Calculated properties

At the DFT-r2SCAN level, P on C's site next to interstitial C in 4H-SiC (space group P63mc) (4H polytype, charge -1, on the C site with 4 Si at 1.88 to 1.90 Å) (remark: such values missed their lab check) shows an initial-state C 1s BE shift vs. pristine bulk (one atom at 4.1 Å from the defect center, lower-valued of 2 distinct environments there) of -0.63 eV and a C 1s BE shift vs. defect-free bulk in the initial-state approximation (single atom 4.1 Å from the defect centre, higher-valued of 2 environments at this distance) of -0.45 eV.